Simulation summary

At the PBE0-D3(BJ)//ωB97X-D3(BJ) level, the vapor-phase elimination of atomic F from WH2F to give WH2 (remark: not checked against measurements) shows a BDE at 0 K of 5.67 eV. At the r²SCAN-D4//ωB97X-D3(BJ) level, the vapor-phase elimination of atomic F from SiF3(NH3) to give SiF2(NH3) (remark: not checked against measurements) shows a BDE at 0 K of 4.56 eV. At the PBE0-D3(BJ)//ωB97X-D3(BJ) level, the gas-phase dissociation CNMe → NMe + C (parent molecule: methyl isocyanide) (remark: not checked against measurements) shows a BDE at 0 K of 8.64 eV. According to B2GP-PLYP-D3(BJ)//ωB97X-D3(BJ), the gas-phase dissociation Rh(iPr-amd)(CO) → Rh(CO) + iPr-amd (iPr-amd: N,N'-diisopropylacetamidinato) (remark: not checked against measurements) has a BDE at 0 K of 3.51 eV.